DFT results

| Crystal | Symmetry | Case | Method | Remark | Result |
|---|---|---|---|---|---|
| amorphous SiCN:H with a hydrogen content of 39 at.% (simulation cell Si36N22C28H54) | - | reaction Si-C + HF → Si-F + H-C of one molecule with one Si-C bond, single representative site, bond length 1.85 Å, nearest neighbors 1 H, 1 N and 2 C for the attacked Si and 1 H and 3 Si for the leaving C, whose other bonds lie at 106°, 110° and 116° to the breaking bond | rev-vdW-DF2 on r2SCAN+rVV10 geometries | not checked against measurements; the glass is a bond-switching model | energy of the molecule beside the bond before it reacts (relative to the free gas and the empty glass) -0.66 eV |
| an isolated pair of neutral K and Te atoms | - | lowest electronic state found, spin-unrestricted | scalar-relativistic r2SCAN | spin-contaminated, so the true ground state's may differ | net number of unpaired spins (0.25 Å apart) 1 |
| gas-phase reaction BiMe2Cl → BiMe2 + Cl | - | - | a collision-limit estimate on r2SCAN-D4//PBE0-D3(BJ) | not checked against measurements | log10 of an upper bound on the high-pressure rate constant in s⁻¹ (200 °C) -20.1; log10 of an upper bound on the high-pressure rate constant in s⁻¹ (300 °C) -13.7; log10 of an upper bound on the high-pressure rate constant in s⁻¹ (400 °C) -9.3 |
| nickel monoaluminide | Pm-3m, #221 | [100] tensile deformation with full transverse and shear relaxation | r²SCAN | past the first instability in r2SCAN | transverse strain (perpendicular to the load and to [010], at 55% tensile strain) -11.4 %; transverse strain (perpendicular to the load and to [010], at 57.5% tensile strain) -11.5 %; transverse strain (perpendicular to the load and to [010], at 60% tensile strain) -11.5 %; transverse strain (perpendicular to the load and to [010], at 62.5% tensile strain) -11.6 %; transverse strain (perpendicular to the load and to [010], at 65% tensile strain) -11.7 %; transverse strain (perpendicular to the load and to [010], at 67.5% tensile strain) -11.8 % |
| bare Ru(0001) | - | inhibitor layer of butyl(dimethylamino)dimethylsilane (bound by SiMe2(nBu)(NMe2) → SiC8H20N* + ½ H2), 1.57 nm² cell | RPBE//r2SCAN+rVV10 | r2SCAN+rVV10 missed its lab check on layers' densities and losses | saturation coverage (until sites run out or further molecules gain over 1.4 eV less than the first) 1.9 molecules per nm² |
| amorphous Ga2O3 | - | O atom (bonded to 3 Ga; 2.32 Å from the defect) at an O vacancy holding one H (charge -1; as H on metal; the missing O was bonded to 4 Ga; nearest metals Ga at 1.2 Å, Ga at 1.5 Å, Ga at 3.2 Å, Ga at 3.4 Å and Ga at 3.4 Å) | LAK on r2SCAN geometries | such values missed their lab check; a learned potential made the glass; metals trap two of the electrons, and in HSE06 such forms are almost never as stable as charge +1 | quadrupole coupling C_Q of ¹⁷O 2.19 MHz |
| a free-standing (100) film of 8 cation layers cut from tetragonal (P42/nmc) ZrO2 | - | indexed on a 3.6 × 3.6 × 5.2 Å cell, with 1 NH3 taken up on each face per 37 Å² cell | r2SCAN+rVV10 | not checked against measurements; it may have no barrier to the lower form; sensitive to the arrangement of H; only metastable | effective coordination number in cation layer 1 (counted from the face with the higher vacuum level) 5.7; effective coordination number in cation layer 2 (counted from the face with the higher vacuum level) 6.3; effective coordination number in cation layer 3 (counted from the face with the higher vacuum level) 7.1; effective coordination number in cation layer 4 (counted from the face with the higher vacuum level) 6.7; effective coordination number in cation layer 5 (counted from the face with the higher vacuum level) 6.8; effective coordination number in cation layer 6 (counted from the face with the higher vacuum level) 6.4 |
| single Au atom on suspended single-layer 1T-PtSe2 with one V_Se in the top face | - | at its adsorption site for approach from above | r2SCAN+rVV10 | this method missed its lab check | height above the sheet's mid-plane 1.51 Å |
| Mg adatom on free-standing 1H-WSe2 monolayer with a WSe_6 vacancy, one W removed with all six nearest Se | - | as-landed position, N_sheet = 74 with PBC | r2SCAN+rVV10 | - | highest filled level relative to the vacuum (on the atom's side) -5.40 eV; lowest empty level relative to the vacuum (on the atom's side) -5.13 eV |
| MoF5 + SiI3 → MoF4 + SiFI3 reaction with all species adsorbed on Si-terminated Mo3Si(110) | - | - | harmonic transition-state theory on optB88-vdW//rev-vdW-DF2 | the same calculation in rev-vdW-DF2 missed its lab check on barriers; a bond is so stretched that an adsorbate may be little more than its pieces | log10 of the backward rate constant in s⁻¹ (300 °C, per site at unit coverages) -4.7 |
| diamond cubic Si | Fd-3m | Ge on Si's site next to interstitial O, charge 0, C1 but nearly Cs symmetry, local vibrational mode: the 2nd highest of 2, mostly of atoms other than the defect's O | r²SCAN | - | harmonic wavenumber 625 cm-1; harmonic wavenumber (64-site cell, one k-point) 630 cm-1 |
| h-BN | P63/mmc | Zr on B's site | DD-RSH-CAM | less sure for a partly filled d or f shell; this method missed its lab check | transition level above valence band (+1/0) 4.41 eV; transition level below conduction band (+1/0) 2.32 eV; transition level above valence band (0/-1) 5.30 eV; transition level below conduction band (0/-1) 1.43 eV; transition level above valence band (-1/-2) 6.40 eV; transition level below conduction band (-1/-2) 0.33 eV |
| electron-induced dipolar dissociation of gaseous NbO(NH2) into O⁻ and Nb(NH2)⁺ | - | - | PBE0-D3(BJ)//ωB97X-D3(BJ) | not checked against measurements | thermochemical threshold energy at 0 K 12.31 eV |
| gas-phase reaction MnCp(C2Me2)(CO)2 → MnCp(CO)2 + butyne | - | C2Me2: 2-butyne, butyne: 2-butyne | r2SCAN-D4//PBE0-D3(BJ) | this method missed its lab check; a ground state's spin is unsure | bond dissociation enthalpy at 298 K 140.6 kJ/mol |
| the aqueous cleavage of the Si-Si bond of Si(SiH3)2(OH)-SiH3 (a cluster model of silicon) by HF2⁻ | - | 1 further explicit water, etchant at 1 mol/L, associative path | ωB97M-V/C-PCM//B3LYP-D4 | this method missed its lab check; with so few waters the separated reactants lie too high, so the etchant seems too reactive | Gibbs energy of the reactant complex relative to the separated reactants (25 °C) 15.7 kJ/mol; Gibbs energy of the first transition state relative to the separated reactants (Si-F forms, 25 °C) 50.3 kJ/mol; Gibbs energy of the first intermediate relative to the separated reactants (adduct, 25 °C) 32.5 kJ/mol; Gibbs energy of the second intermediate relative to the separated reactants (with the bond broken and a new group on the center, 25 °C) 55.9 kJ/mol; Gibbs energy of the product complex relative to the separated reactants (25 °C) -93.9 kJ/mol |
| gaseous SiHClBrI | - | name: bromochloroiodosilane | B2GP-PLYP-D3(BJ)//ωB97X-D3(BJ) | not checked against measurements | adiabatic electron affinity 1.05 eV; anion vertical detachment energy 2.60 eV |